Relaxed structures from a DFT study of Mn at the coincidence interface of Ir(111) with TiN(001)

They can include metastable forms and reference structures, such as a clean host or a free molecule. Learned potentials proposed many of the starting structures, and made any amorphous part.

A periodic cell (Ir95MnN44Ti44, net moment 3.6 μB), relaxed in r2SCAN with the first 38 atoms held:
184
Lattice="-2.7187 9.4178 0 -10.8748 0 0 0.2571 1.3973 22.3014" pbc="T T T"
N -5.937 3.401 18.472
N -7.629 5.966 18.516
N -6.96 10.257 18.512
N -11.836 6.86 18.606
N -2.69 9.404 18.612
N -8.371 1.734 18.723
N -9.361 8.602 18.7
Ti -6.284 1.342 18.767
Ti -10.405 1.964 18.813
N -1.811 2.458 18.809
Ti -3.92 2.897 18.772
Ti -7.946 3.894 18.773
N -10.057 4.355 18.791
Ti -1.383 4.905 18.84
N -3.48 5.051 18.765
Ti -5.589 5.459 18.767
Ti -9.641 6.406 18.839
Ti -3.129 7.415 18.84
N -5.197 7.61 18.753
Ti -7.311 8.134 18.844
Ti -11.398 8.884 18.81
Ti -4.929 9.83 18.854
Ir -3.888 4.589 20.838
Ir -7.953 2.192 20.867
Ir -2.466 2.212 20.887
Ir -9.377 4.56 20.905
Ir -5.247 6.966 20.889
Ir -9.305 9.245 20.907
Ir -5.199 2.216 21.119
Ir -6.604 4.586 21.119
Ir -7.972 6.931 21.127
Ir -6.56 9.273 21.144
Ir -10.712 6.916 21.18
Ir -2.5 6.92 21.243
Ir -12.048 9.262 21.243
Ir -3.856 9.263 21.194
Ir -10.679 2.202 21.27
Ir -1.155 4.558 21.277
Ir -8.262 2.353 0.949
Ir -9.613 9.414 0.936
Ir -5.504 2.384 0.979
Ir -2.809 2.361 1.04
Ir -9.612 4.712 1.038
Ir -6.863 4.727 0.993
Ir -4.173 4.73 1.011
Ir -8.245 7.072 1.012
Ir -5.51 7.097 1.041
Ir -6.864 9.465 1.004
Ir -10.934 2.376 1.124
Ir -1.423 4.711 1.14
Ir -10.95 7.092 1.088
Ir -2.784 7.061 1.135
Ir -12.302 9.447 1.105
Ir -4.155 9.428 1.093
Ir -6.875 1.583 3.204
Ir -4.178 1.585 3.235
Ir -8.223 3.935 3.221
Ir -5.528 3.933 3.212
Ir -6.882 6.294 3.212
Ir -8.239 8.654 3.202
Ir -9.564 1.594 3.29
Ir -1.437 1.58 3.265
Ir -10.921 3.943 3.307
Ir -2.815 3.927 3.259
Ir -12.283 6.293 3.297
Ir -9.577 6.301 3.261
Ir -4.178 6.283 3.259
Ir -5.536 8.648 3.253
Ir -2.781 8.648 3.279
Ir -10.931 8.66 3.277
Ir -2.803 0.799 5.436
Ir -5.536 5.508 5.44
Ir -2.787 5.506 5.437
Ir -4.15 7.859 5.432
Ir -10.931 0.81 5.472
Ir -8.215 0.797 5.511
Ir -5.542 0.807 5.469
Ir -9.567 3.16 5.517
Ir -6.887 3.152 5.478
Ir -4.175 3.154 5.451
Ir -1.427 3.158 5.458
Ir -10.932 5.523 5.511
Ir -8.238 5.503 5.495
Ir -12.291 7.872 5.498
Ir -9.589 7.863 5.509
Ir -6.903 7.867 5.457
Ir -2.789 2.366 7.62
Ir -4.157 4.739 7.609
Ir -1.43 4.731 7.644
Ir -5.523 7.091 7.609
Ir -2.795 7.07 7.635
Ir -4.152 9.421 7.616
Ir -6.886 9.457 7.627
Ir -10.936 2.382 7.665
Ir -5.526 2.385 7.684
Ir -6.885 4.71 7.704
Ir -8.237 7.059 7.712
Ir -12.302 9.438 7.7
Ir -8.201 2.367 7.796
Ir -9.571 4.736 7.786
Ir -10.937 7.094 7.801
Ir -9.591 9.427 7.787
Ir -4.129 1.568 9.833
Ir -1.414 1.575 9.836
Ir -2.771 3.932 9.836
Ir -4.177 6.291 9.82
Ir -5.541 8.633 9.818
Ir -9.629 1.558 9.902
Ir -11.003 3.903 9.876
Ir -5.439 3.932 9.853
Ir -12.383 6.258 9.866
Ir -6.852 6.312 9.866
Ir -8.21 8.625 9.918
Ir -2.855 8.641 9.856
Mn -8.18 3.911 10.136
Ir -6.81 1.555 10.192
Ir -11.03 8.654 10.174
Ir -9.61 6.257 10.255
Ti -1.751 2.67 12.129
Ti -3.448 5.117 12.107
Ti -5.136 7.569 12.129
Ti -6.808 10.099 12.243
N -6.338 1.292 12.316
Ti -8.469 1.737 12.3
Ti -5.875 3.354 12.269
Ti -10.209 4.255 12.303
Ti -7.627 5.98 12.306
Ti -11.937 6.877 12.291
Ti -9.368 8.541 12.271
N -11.475 8.947 12.33
Ti -2.8 9.553 12.262
N -8.075 3.845 12.371
N -9.753 6.405 12.372
N -7.234 8.059 12.516
N -4.808 9.824 12.542
N -10.576 2.193 12.575
N -3.815 3.004 12.556
N -1.388 4.703 12.6
N -5.515 5.537 12.561
N -3.088 7.221 12.573
Ti -6.308 1.267 14.43
N -5.93 3.402 14.431
N -7.654 5.962 14.447
N -9.388 8.551 14.434
N -6.911 10.248 14.433
N -8.413 1.703 14.452
Ti -10.532 2.123 14.539
Ti -3.773 2.946 14.466
Ti -8.064 3.85 14.471
N -10.141 4.285 14.527
Ti -1.362 4.736 14.541
Ti -5.524 5.505 14.478
Ti -9.765 6.411 14.461
N -11.863 6.84 14.475
Ti -3.097 7.303 14.498
N -5.171 7.678 14.548
Ti -7.268 8.104 14.469
Ti -11.495 8.971 14.474
N -2.715 9.411 14.469
Ti -4.808 9.834 14.499
N -1.74 2.549 14.593
N -3.453 5.11 14.593
Ti -5.932 3.377 16.541
N -6.309 1.271 16.566
Ti -8.392 1.702 16.574
N -3.821 2.975 16.636
N -8.039 3.834 16.598
N -5.54 5.549 16.633
Ti -7.666 6.017 16.573
N -9.746 6.425 16.606
Ti -11.83 6.877 16.612
N -7.282 8.112 16.631
Ti -9.375 8.583 16.567
N -11.47 8.986 16.61
Ti -2.727 9.403 16.622
Ti -6.915 10.203 16.579
N -10.511 2.146 16.702
Ti -1.726 2.56 16.746
Ti -10.132 4.256 16.682
N -1.351 4.682 16.722
Ti -3.448 5.13 16.689
N -3.093 7.256 16.68
Ti -5.189 7.668 16.66
N -4.823 9.809 16.671

A periodic cell (Ir95MnN44Ti44, net moment 3.7 μB), relaxed in r2SCAN with the first 38 atoms held:
184
Lattice="-2.7187 9.4178 0 -10.8748 0 0 0.2571 1.3973 22.3014" pbc="T T T"
N -5.937 3.401 18.472
N -7.629 5.966 18.516
N -6.96 10.257 18.512
N -11.836 6.86 18.606
N -2.69 9.404 18.612
N -8.371 1.734 18.723
N -9.361 8.602 18.7
Ti -6.284 1.342 18.767
Ti -10.405 1.964 18.813
N -1.811 2.458 18.809
Ti -3.92 2.897 18.772
Ti -7.946 3.894 18.773
N -10.057 4.355 18.791
Ti -1.383 4.905 18.84
N -3.48 5.051 18.765
Ti -5.589 5.459 18.767
Ti -9.641 6.406 18.839
Ti -3.129 7.415 18.84
N -5.197 7.61 18.753
Ti -7.311 8.134 18.844
Ti -11.398 8.884 18.81
Ti -4.929 9.83 18.854
Ir -3.888 4.589 20.838
Ir -7.953 2.192 20.867
Ir -2.466 2.212 20.887
Ir -9.377 4.56 20.905
Ir -5.247 6.966 20.889
Ir -9.305 9.245 20.907
Ir -5.199 2.216 21.119
Ir -6.604 4.586 21.119
Ir -7.972 6.931 21.127
Ir -6.56 9.273 21.144
Ir -10.712 6.916 21.18
Ir -2.5 6.92 21.243
Ir -12.048 9.262 21.243
Ir -3.856 9.263 21.194
Ir -10.679 2.202 21.27
Ir -1.155 4.558 21.277
Ir -8.269 2.356 0.948
Ir -9.62 9.416 0.933
Ir -5.511 2.385 0.98
Ir -2.814 2.362 1.044
Ir -9.618 4.713 1.035
Ir -6.868 4.728 0.993
Ir -4.18 4.732 1.009
Ir -8.252 7.074 1.01
Ir -5.517 7.099 1.04
Ir -6.871 9.465 1.004
Ir -10.941 2.377 1.126
Ir -1.428 4.711 1.14
Ir -10.956 7.094 1.088
Ir -2.789 7.064 1.132
Ir -4.162 9.431 1.092
Ir -12.309 9.45 1.108
Ir -6.887 1.587 3.201
Ir -4.191 1.587 3.234
Ir -8.233 3.939 3.217
Ir -5.539 3.939 3.213
Ir -6.894 6.297 3.213
Ir -5.546 8.648 3.25
Ir -8.252 8.655 3.2
Ir -9.573 1.598 3.293
Ir -1.448 1.584 3.264
Ir -10.93 3.948 3.312
Ir -2.827 3.933 3.258
Ir -12.298 6.294 3.294
Ir -9.588 6.302 3.259
Ir -4.189 6.286 3.257
Ir -2.791 8.648 3.278
Ir -10.944 8.661 3.277
Ir -5.551 0.815 5.448
Ir -2.818 0.801 5.43
Ir -4.187 3.157 5.447
Ir -5.556 5.509 5.45
Ir -2.802 5.51 5.441
Ir -4.165 7.861 5.432
Ir -8.232 0.807 5.523
Ir -0.08 0.815 5.462
Ir -9.582 3.161 5.524
Ir -6.904 3.154 5.479
Ir -1.446 3.159 5.454
Ir -10.944 5.516 5.511
Ir -8.255 5.507 5.494
Ir -12.305 7.879 5.498
Ir -9.604 7.869 5.503
Ir -6.918 7.873 5.455
Ir -2.805 2.365 7.62
Ir -4.17 4.735 7.613
Ir -1.448 4.731 7.644
Ir -5.543 7.097 7.611
Ir -2.805 7.079 7.639
Ir -4.172 9.428 7.608
Ir -6.909 9.467 7.622
Ir -10.963 2.383 7.657
Ir -5.539 2.387 7.676
Ir -6.9 4.719 7.694
Ir -8.263 7.077 7.716
Ir -12.316 9.438 7.717
Ir -8.217 2.369 7.822
Ir -9.579 4.738 7.812
Ir -10.955 7.083 7.767
Ir -9.604 9.426 7.761
Ir -4.154 1.573 9.828
Ir -1.434 1.58 9.834
Ir -2.799 3.94 9.834
Ir -4.185 6.289 9.823
Ir -5.57 8.643 9.817
Ir -2.914 8.634 9.845
Ir -9.649 1.567 9.907
Ir -11.033 3.922 9.877
Ir -5.489 3.951 9.851
Ir -6.871 6.301 9.862
Ir -1.533 6.274 9.87
Ir -8.226 8.643 9.906
Mn -11.086 8.681 10.055
Ir -6.851 1.547 10.187
Ir -8.252 3.908 10.247
Ir -9.669 6.339 10.257
Ti -1.732 2.662 12.14
Ti -3.436 5.121 12.105
Ti -5.114 7.577 12.119
Ti -2.753 9.52 12.248
Ti -6.799 10.094 12.234
N -6.324 1.284 12.318
Ti -8.465 1.693 12.275
Ti -5.848 3.33 12.277
Ti -10.188 4.247 12.284
Ti -7.615 5.987 12.281
Ti -11.924 6.855 12.324
Ti -9.37 8.553 12.341
N -8.045 3.849 12.368
N -9.741 6.396 12.375
N -11.453 8.93 12.388
N -7.219 8.055 12.515
N -4.791 9.815 12.542
N -10.55 2.188 12.564
N -3.807 2.999 12.554
N -1.376 4.699 12.601
N -5.511 5.537 12.559
N -3.079 7.217 12.581
Ti -6.306 1.27 14.441
N -5.92 3.398 14.429
Ti -8.058 3.849 14.449
N -7.646 5.962 14.447
N -9.374 8.545 14.443
N -6.9 10.244 14.433
N -8.404 1.7 14.455
Ti -10.523 2.12 14.538
Ti -3.761 2.938 14.469
N -10.132 4.282 14.524
Ti -1.355 4.729 14.543
Ti -5.516 5.503 14.472
Ti -9.752 6.402 14.464
N -11.857 6.834 14.483
Ti -3.093 7.298 14.505
Ti -7.255 8.108 14.467
Ti -11.498 8.97 14.485
N -2.709 9.407 14.475
Ti -4.793 9.831 14.487
N -1.729 2.545 14.584
N -3.445 5.108 14.594
N -5.162 7.677 14.551
Ti -5.925 3.375 16.539
N -6.304 1.271 16.571
Ti -8.391 1.689 16.583
N -3.817 2.973 16.635
N -8.034 3.834 16.577
N -5.537 5.549 16.632
Ti -7.658 6.025 16.579
N -9.74 6.421 16.607
Ti -11.823 6.877 16.613
N -7.273 8.109 16.632
Ti -9.372 8.586 16.557
N -11.466 8.986 16.63
Ti -2.718 9.405 16.627
Ti -6.91 10.202 16.581
N -10.505 2.144 16.7
Ti -1.721 2.555 16.747
Ti -10.131 4.251 16.685
N -1.344 4.679 16.723
Ti -3.445 5.126 16.691
N -3.09 7.254 16.684
Ti -5.183 7.667 16.662
N -4.819 9.809 16.671

A slab (Ir95MnN44Ti44, net moment 3.1 μB), relaxed in r2SCAN with the first 38 atoms held:
184
Lattice="-2.7187 9.4178 0 -10.8748 0 0 0 0 32.82" pbc="T T F"
N -5.937 3.401 12.62
N -4.242 0.839 12.66
N -7.629 5.966 12.664
N -11.836 6.86 12.755
N -9.361 8.602 12.848
N -13.565 9.404 12.761
Ti -6.284 1.342 12.916
N -8.371 1.734 12.872
Ti -3.92 2.897 12.92
Ti -7.946 3.894 12.921
N -10.057 4.355 12.94
N -3.48 5.051 12.913
Ti -5.589 5.459 12.915
N -5.197 7.61 12.901
Ti -2.211 0.412 13.002
Ti -10.405 1.964 12.961
N -1.811 2.458 12.957
Ti -12.258 4.905 12.988
Ti -9.641 6.406 12.987
Ti -3.129 7.415 12.988
Ti -7.311 8.134 12.992
Ti -11.398 8.884 12.959
Ir -7.953 2.192 15.015
Ir -2.466 2.212 15.036
Ir -3.888 4.589 14.987
Ir -5.247 6.966 15.037
Ir -9.377 4.56 15.053
Ir -9.305 9.245 15.056
Ir -5.199 2.216 15.267
Ir -6.604 4.586 15.267
Ir -10.712 6.916 15.329
Ir -7.972 6.931 15.275
Ir -6.56 9.273 15.293
Ir -3.856 9.263 15.343
Ir -10.679 2.202 15.418
Ir -12.03 4.558 15.425
Ir -2.5 6.92 15.391
Ir -12.048 9.262 15.391
N -2.087 0.415 6.53
N -6.296 1.271 6.502
N -10.503 2.131 6.549
N -3.811 2.981 6.518
N -8.035 3.839 6.512
N -5.548 5.547 6.509
N -9.761 6.403 6.523
N -3.079 7.259 6.537
N -7.281 8.117 6.506
N -11.49 8.978 6.527
Ti -5.922 3.411 6.643
N -12.224 4.69 6.553
Ti -4.182 0.846 6.652
Ti -8.407 1.703 6.687
Ti -1.714 2.558 6.711
Ti -10.137 4.264 6.707
Ti -3.439 5.115 6.699
Ti -7.662 5.971 6.651
Ti -11.859 6.831 6.688
Ti -5.176 7.681 6.683
Ti -9.388 8.55 6.672
Ti -13.588 9.407 6.689
N -4.193 0.84 8.61
Ti -6.3 1.263 8.638
N -5.923 3.409 8.592
Ti -8.03 3.842 8.65
Ti -5.545 5.555 8.647
N -7.653 5.978 8.611
N -11.856 6.835 8.649
Ti -7.28 8.116 8.639
N -9.382 8.544 8.644
Ti -2.094 0.406 8.669
N -8.4 1.698 8.658
Ti -10.503 2.128 8.705
N -1.719 2.551 8.704
Ti -3.815 2.979 8.655
N -10.13 4.268 8.693
Ti -12.226 4.691 8.708
N -3.447 5.123 8.682
Ti -9.753 6.413 8.663
Ti -3.084 7.263 8.683
N -5.182 7.692 8.663
Ti -11.485 8.975 8.674
N -13.585 9.402 8.651
Ti -4.189 0.825 10.708
Ti -8.388 1.712 10.732
Ti -5.922 3.411 10.676
Ti -7.658 5.993 10.711
Ti -11.842 6.85 10.745
Ti -9.366 8.564 10.72
Ti -2.726 9.399 10.749
N -2.1 0.4 10.814
N -6.306 1.268 10.757
N -10.501 2.133 10.847
Ti -1.73 2.544 10.841
N -3.815 2.977 10.778
N -8.037 3.838 10.771
Ti -10.125 4.277 10.811
Ti -3.45 5.106 10.776
N -5.542 5.548 10.769
N -9.746 6.417 10.8
N -3.092 7.261 10.819
Ti -5.193 7.666 10.751
N -7.281 8.116 10.782
N -11.47 8.981 10.799
N -12.222 4.689 10.858
Ir -6.648 1.389 17.384
Ir -8.015 3.747 17.401
Ir -5.257 3.779 17.437
Ir -3.904 1.438 17.466
Ir -1.192 1.406 17.544
Ir -2.566 3.755 17.485
Ir -9.366 6.102 17.48
Ir -6.616 6.118 17.452
Ir -3.928 6.128 17.462
Ir -10.706 8.482 17.537
Ir -7.995 8.463 17.467
Ir -5.262 8.491 17.496
Ir -9.338 1.422 17.553
Ir -10.693 3.77 17.579
Ir -12.056 6.105 17.586
Ir -2.543 8.456 17.578
Ir -10.705 0.629 19.725
Ir -7.972 0.626 19.715
Ir -5.269 0.633 19.653
Ir -2.565 0.629 19.708
Ir -9.326 2.979 19.738
Ir -6.628 2.976 19.652
Ir -3.923 2.985 19.693
Ir -1.203 2.979 19.715
Ir -10.688 5.33 19.747
Ir -7.98 5.33 19.667
Ir -5.276 5.332 19.68
Ir -2.57 5.331 19.713
Ir -12.05 7.688 19.744
Ir -9.336 7.69 19.704
Ir -6.631 7.693 19.676
Ir -3.926 7.684 19.715
Ir -10.705 2.204 21.941
Ir -7.98 2.188 21.938
Ir -5.275 2.201 21.922
Ir -2.554 2.195 21.923
Ir -6.628 4.547 21.927
Ir -12.068 4.554 21.941
Ir -9.337 4.552 21.941
Ir -3.915 4.553 21.924
Ir -10.698 6.908 21.95
Ir -7.994 6.905 21.938
Ir -5.277 6.907 21.921
Ir -2.54 6.907 21.942
Ir -12.062 9.265 21.942
Ir -9.337 9.259 21.928
Ir -6.634 9.263 21.923
Ir -3.909 9.256 21.931
Ir -9.343 1.399 24.144
Ir -6.633 1.402 24.139
Ir -3.915 1.418 24.127
Ir -1.195 1.414 24.127
Ir -10.711 3.774 24.137
Ir -7.98 3.751 24.145
Ir -5.268 3.77 24.14
Ir -2.561 3.757 24.135
Ir -12.058 6.125 24.148
Ir -6.633 6.115 24.137
Ir -3.914 6.113 24.137
Mn -10.703 8.475 24.147
Ir -7.994 8.479 24.14
Ir -5.276 8.472 24.129
Ir -2.547 8.473 24.138
Ir -9.35 6.127 24.151
Ir -10.701 0.62 26.297
Ir -7.99 0.606 26.298
Ir -5.281 0.615 26.302
Ir -2.553 0.623 26.298
Ir -9.354 2.982 26.306
Ir -6.626 2.977 26.312
Ir -3.917 2.975 26.308
Ir -1.195 2.979 26.302
Ir -10.708 5.35 26.306
Ir -7.991 5.321 26.308
Ir -5.273 5.336 26.311
Ir -2.552 5.327 26.306
Ir -12.059 7.696 26.294
Ir -9.361 7.7 26.298
Ir -6.63 7.687 26.303
Ir -3.918 7.69 26.3

A slab (Ir95MnN44Ti44, net moment 3.5 μB), relaxed in r2SCAN with the first 38 atoms held:
184
Lattice="-2.7187 9.4178 0 -10.8748 0 0 0 0 32.82" pbc="T T F"
N -5.937 3.401 12.62
N -4.242 0.839 12.66
N -7.629 5.966 12.664
N -11.836 6.86 12.755
N -9.361 8.602 12.848
N -13.565 9.404 12.761
Ti -6.284 1.342 12.916
N -8.371 1.734 12.872
Ti -3.92 2.897 12.92
Ti -7.946 3.894 12.921
N -10.057 4.355 12.94
N -3.48 5.051 12.913
Ti -5.589 5.459 12.915
N -5.197 7.61 12.901
Ti -2.211 0.412 13.002
Ti -10.405 1.964 12.961
N -1.811 2.458 12.957
Ti -12.258 4.905 12.988
Ti -9.641 6.406 12.987
Ti -3.129 7.415 12.988
Ti -7.311 8.134 12.992
Ti -11.398 8.884 12.959
Ir -7.953 2.192 15.015
Ir -2.466 2.212 15.036
Ir -3.888 4.589 14.987
Ir -5.247 6.966 15.037
Ir -9.377 4.56 15.053
Ir -9.305 9.245 15.056
Ir -5.199 2.216 15.267
Ir -6.604 4.586 15.267
Ir -10.712 6.916 15.329
Ir -7.972 6.931 15.275
Ir -6.56 9.273 15.293
Ir -3.856 9.263 15.343
Ir -10.679 2.202 15.418
Ir -12.03 4.558 15.425
Ir -2.5 6.92 15.391
Ir -12.048 9.262 15.391
N -2.087 0.415 6.53
N -6.296 1.271 6.502
N -10.503 2.131 6.549
N -3.81 2.981 6.518
N -8.035 3.839 6.512
N -5.548 5.546 6.509
N -9.761 6.403 6.523
N -3.079 7.259 6.537
N -7.28 8.116 6.506
N -11.489 8.977 6.527
Ti -5.921 3.411 6.643
N -12.224 4.69 6.553
Ti -4.181 0.846 6.652
Ti -8.407 1.703 6.686
Ti -1.714 2.558 6.711
Ti -10.137 4.264 6.707
Ti -3.439 5.115 6.699
Ti -7.662 5.971 6.651
Ti -11.859 6.831 6.688
Ti -5.176 7.681 6.683
Ti -9.388 8.55 6.672
Ti -13.587 9.407 6.689
N -4.193 0.84 8.61
Ti -6.3 1.263 8.638
N -5.923 3.409 8.592
Ti -8.03 3.842 8.649
Ti -5.545 5.555 8.647
N -7.653 5.977 8.61
N -11.856 6.835 8.649
Ti -7.28 8.116 8.64
N -9.382 8.544 8.644
Ti -2.094 0.406 8.67
N -8.4 1.697 8.658
Ti -10.502 2.128 8.705
N -1.719 2.551 8.704
Ti -3.815 2.979 8.655
N -10.13 4.268 8.693
Ti -12.226 4.691 8.708
N -3.447 5.122 8.682
Ti -9.752 6.413 8.663
Ti -3.083 7.263 8.683
N -5.182 7.692 8.663
Ti -11.484 8.974 8.673
N -13.585 9.402 8.651
Ti -4.189 0.825 10.709
Ti -8.388 1.712 10.732
Ti -5.922 3.411 10.676
Ti -7.658 5.993 10.711
Ti -11.842 6.849 10.745
Ti -9.366 8.563 10.719
Ti -2.725 9.399 10.749
N -2.1 0.4 10.815
N -6.306 1.268 10.756
N -10.501 2.133 10.847
Ti -1.73 2.544 10.841
N -3.815 2.977 10.778
N -8.036 3.838 10.771
Ti -10.124 4.278 10.811
Ti -3.45 5.106 10.776
N -5.542 5.548 10.769
N -9.746 6.417 10.8
N -3.092 7.261 10.819
Ti -5.193 7.666 10.751
N -7.281 8.116 10.782
N -11.469 8.981 10.799
N -12.222 4.689 10.859
Ir -6.645 1.392 17.388
Ir -8.013 3.749 17.4
Ir -5.253 3.781 17.436
Ir -6.613 6.121 17.449
Ir -3.895 1.444 17.458
Ir -1.191 1.408 17.548
Ir -2.562 3.759 17.488
Ir -9.365 6.105 17.483
Ir -3.925 6.13 17.462
Ir -10.703 8.485 17.533
Ir -7.994 8.467 17.468
Ir -5.26 8.494 17.496
Ir -9.338 1.425 17.559
Ir -10.688 3.767 17.575
Ir -12.054 6.109 17.586
Ir -2.54 8.459 17.58
Ir -6.622 2.979 19.648
Ir -10.694 0.628 19.737
Ir -7.966 0.632 19.713
Ir -5.268 0.633 19.655
Ir -2.566 0.629 19.716
Ir -9.325 2.991 19.744
Ir -3.92 2.988 19.692
Ir -1.199 2.981 19.716
Ir -10.686 5.339 19.746
Ir -7.976 5.334 19.663
Ir -5.274 5.334 19.679
Ir -2.566 5.333 19.714
Ir -12.047 7.688 19.741
Ir -9.332 7.693 19.707
Ir -6.627 7.692 19.673
Ir -3.925 7.684 19.712
Ir -10.705 2.206 21.943
Ir -7.972 2.196 21.934
Ir -5.272 2.2 21.922
Ir -2.552 2.203 21.925
Ir -9.332 4.548 21.931
Ir -6.624 4.55 21.927
Ir -12.062 4.559 21.938
Ir -3.915 4.554 21.926
Ir -7.982 6.902 21.935
Ir -5.277 6.909 21.92
Ir -2.543 6.906 21.936
Ir -12.063 9.271 21.931
Ir -9.335 9.259 21.931
Ir -6.626 9.267 21.911
Ir -3.907 9.257 21.93
Ir -10.693 6.909 21.952
Ir -9.344 1.414 24.138
Ir -6.622 1.388 24.147
Ir -3.909 1.409 24.12
Ir -1.194 1.406 24.133
Ir -10.7 3.771 24.132
Ir -7.985 3.763 24.139
Ir -5.269 3.764 24.139
Ir -2.55 3.772 24.134
Ir -6.64 6.127 24.142
Ir -3.914 6.124 24.134
Ir -5.279 8.483 24.125
Ir -2.544 8.482 24.125
Ir -12.05 6.132 24.154
Ir -9.339 6.14 24.172
Ir -10.683 8.467 24.167
Ir -7.999 8.465 24.161
Ir -10.699 0.621 26.301
Ir -2.564 0.631 26.3
Ir -7.99 0.652 26.308
Ir -5.266 0.659 26.305
Ir -9.347 2.994 26.311
Ir -6.627 2.974 26.32
Ir -3.908 2.974 26.304
Ir -1.193 2.987 26.305
Ir -10.731 5.314 26.306
Ir -7.957 5.322 26.309
Ir -5.272 5.336 26.309
Ir -2.545 5.329 26.31
Ir -12.103 7.686 26.302
Ir -6.589 7.668 26.302
Ir -3.909 7.696 26.306
Mn -9.344 7.69 26.537

A slab (Ir96MnN44Ti44, net moment 4.5 μB), relaxed in r2SCAN with the first 38 atoms held:
185
Lattice="-2.7187 9.4178 0 -10.8748 0 0 0 0 32.82" pbc="T T F"
N -5.937 3.401 12.62
N -4.242 0.839 12.66
N -7.629 5.966 12.664
N -11.836 6.86 12.755
N -9.361 8.602 12.848
N -13.565 9.404 12.761
Ti -6.284 1.342 12.916
N -8.371 1.734 12.872
Ti -3.92 2.897 12.92
Ti -7.946 3.894 12.921
N -10.057 4.355 12.94
N -3.48 5.051 12.913
Ti -5.589 5.459 12.915
N -5.197 7.61 12.901
Ti -2.211 0.412 13.002
Ti -10.405 1.964 12.961
N -1.811 2.458 12.957
Ti -12.258 4.905 12.988
Ti -9.641 6.406 12.987
Ti -3.129 7.415 12.988
Ti -7.311 8.134 12.992
Ti -11.398 8.884 12.959
Ir -7.953 2.192 15.015
Ir -2.466 2.212 15.036
Ir -3.888 4.589 14.987
Ir -5.247 6.966 15.037
Ir -9.377 4.56 15.053
Ir -9.305 9.245 15.056
Ir -5.199 2.216 15.267
Ir -6.604 4.586 15.267
Ir -10.712 6.916 15.329
Ir -7.972 6.931 15.275
Ir -6.56 9.273 15.293
Ir -3.856 9.263 15.343
Ir -10.679 2.202 15.418
Ir -12.03 4.558 15.425
Ir -2.5 6.92 15.391
Ir -12.048 9.262 15.391
Mn -6.313 1.254 4.552
N -2.085 0.41 6.531
N -6.298 1.269 6.512
N -3.788 2.998 6.532
N -8.05 3.862 6.532
N -5.547 5.546 6.511
N -9.761 6.406 6.526
N -3.078 7.256 6.546
N -7.266 8.091 6.526
N -11.511 8.961 6.541
Ti -4.109 0.818 6.617
N -10.505 2.136 6.551
Ti -5.923 3.495 6.612
N -12.225 4.693 6.563
Ti -9.385 8.461 6.641
Ti -8.479 1.735 6.654
Ti -1.7 2.583 6.712
Ti -10.131 4.294 6.713
Ti -3.423 5.113 6.704
Ti -7.66 5.972 6.661
Ti -11.876 6.836 6.693
Ti -5.181 7.653 6.689
Ti -2.725 9.38 6.689
N -4.189 0.837 8.601
Ti -6.295 1.267 8.583
N -8.402 1.699 8.649
Ti -3.828 2.961 8.645
N -5.924 3.412 8.585
N -7.652 5.978 8.616
Ti -7.282 8.138 8.643
N -9.381 8.544 8.637
Ti -2.093 0.413 8.671
Ti -10.506 2.124 8.707
N -1.72 2.555 8.706
Ti -8.025 3.822 8.653
N -10.131 4.269 8.698
Ti -1.354 4.689 8.719
N -3.444 5.121 8.687
Ti -5.538 5.546 8.658
Ti -9.759 6.416 8.675
N -11.859 6.837 8.654
Ti -3.082 7.268 8.694
N -5.181 7.69 8.668
Ti -11.47 8.991 8.664
N -13.586 9.4 8.652
Ti -4.193 0.83 10.709
N -6.307 1.267 10.748
Ti -8.386 1.708 10.732
Ti -5.923 3.408 10.676
Ti -7.657 5.993 10.713
Ti -11.84 6.852 10.747
Ti -9.365 8.564 10.721
N -2.101 0.401 10.813
N -10.499 2.133 10.846
Ti -1.729 2.543 10.841
N -3.815 2.978 10.777
N -8.037 3.84 10.773
Ti -10.121 4.28 10.811
Ti -3.451 5.107 10.778
N -5.543 5.546 10.772
N -9.745 6.421 10.803
N -3.092 7.261 10.824
Ti -5.196 7.667 10.752
N -7.281 8.114 10.783
N -11.47 8.981 10.798
Ti -2.724 9.396 10.751
N -12.222 4.69 10.862
Ir -6.646 1.391 17.389
Ir -8.016 3.749 17.401
Ir -5.256 3.78 17.437
Ir -3.899 1.444 17.459
Ir -1.196 1.411 17.538
Ir -2.565 3.761 17.489
Ir -9.368 6.104 17.483
Ir -6.615 6.12 17.451
Ir -3.928 6.13 17.463
Ir -10.706 8.485 17.534
Ir -7.994 8.466 17.47
Ir -5.261 8.495 17.497
Ir -9.34 1.423 17.555
Ir -10.693 3.767 17.575
Ir -12.056 6.107 17.588
Ir -2.542 8.46 17.58
Ir -10.702 0.63 19.729
Ir -7.972 0.633 19.714
Ir -5.27 0.633 19.657
Ir -2.564 0.632 19.709
Ir -9.327 2.985 19.737
Ir -6.627 2.98 19.653
Ir -3.924 2.986 19.694
Ir -1.2 2.982 19.717
Ir -10.688 5.337 19.749
Ir -7.979 5.331 19.666
Ir -5.276 5.334 19.68
Ir -2.57 5.332 19.715
Ir -12.053 7.69 19.743
Ir -9.335 7.692 19.701
Ir -6.629 7.694 19.676
Ir -3.928 7.686 19.715
Ir -10.707 2.205 21.94
Ir -7.979 2.201 21.933
Ir -5.273 2.202 21.923
Ir -2.555 2.199 21.925
Ir -6.626 4.549 21.926
Ir -12.068 4.556 21.942
Ir -9.338 4.554 21.94
Ir -3.917 4.553 21.926
Ir -10.7 6.909 21.948
Ir -7.985 6.901 21.931
Ir -5.277 6.907 21.921
Ir -2.55 6.904 21.937
Ir -12.063 9.268 21.941
Ir -9.338 9.261 21.927
Ir -6.634 9.264 21.922
Ir -3.911 9.259 21.93
Ir -9.346 1.414 24.143
Ir -6.627 1.411 24.139
Ir -3.916 1.411 24.134
Ir -1.196 1.413 24.133
Ir -10.707 3.768 24.143
Ir -7.984 3.766 24.147
Ir -5.273 3.764 24.142
Ir -2.557 3.767 24.139
Ir -12.069 6.123 24.146
Ir -9.344 6.12 24.149
Ir -6.63 6.117 24.136
Ir -3.917 6.121 24.138
Ir -10.703 8.478 24.145
Ir -7.989 8.474 24.136
Ir -5.277 8.474 24.133
Ir -2.554 8.477 24.135
Ir -10.712 0.628 26.307
Ir -7.989 0.628 26.315
Ir -5.272 0.621 26.312
Ir -2.555 0.628 26.305
Ir -9.349 2.982 26.315
Ir -6.631 2.977 26.317
Ir -3.915 2.978 26.309
Ir -1.196 2.981 26.308
Ir -10.71 5.336 26.312
Ir -7.989 5.334 26.317
Ir -5.273 5.332 26.31
Ir -2.554 5.338 26.31
Ir -12.071 7.692 26.309
Ir -9.347 7.691 26.316
Ir -6.632 7.685 26.309
Ir -3.915 7.693 26.305
